Computed values

With rev-vdW-DF2, we obtain for CH$_{3}$C(CH$_{2}$)CH$_{2}$ on Al/Ni-terminated NiAl(110) a q$_{Bader}$(ads) of -0.71 e, a work function change upon adsorption at one adsorbate per 0.94 nm² of -0.66 eV and an ω$_{max}$ of the adsorbate (harmonic) of 3082 1/cm.
With r²SCAN+rVV10, we obtain for HCl on a-Si$_{3}$N$_{4}$ with 4.3 F and 4.3 NH per nm² (coverage 0.86 per nm², intact) (remark: one small patch, and a learned potential made the glass; the surface is metastable, as it has a lower form) a total Bader charge summed over the adsorbate atoms, net of nuclear charge of -0.08 e and a vacuum energy level shift on adsorption of 0.52 eV.
Calculations on adsorbed CH$_{2}$CHCH on Ir(211) with rev-vdW-DF2 yield a q$_{Bader}$(ads) of -0.27 e, a work function change upon adsorption at one adsorbate per 1.09 nm² of -0.42 eV and an ω$_{max}$ of the adsorbate (harmonic) of 3021 1/cm.
Calculations on SiCl$_{4}$/β-Mo$_{2}$N(001) (clean surface) (coverage 0.69 per nm², intact) with r²SCAN+rVV10 (remark: partly dissociated, with a bond stretched by over 18%; the surface is metastable, as it has a lower form; at best metastable, as a reacted form is lower in r2SCAN+rVV10) yield a total Bader charge summed over the adsorbate atoms, net of nuclear charge of -1.13 e and a ΔΦ of 0.74 eV.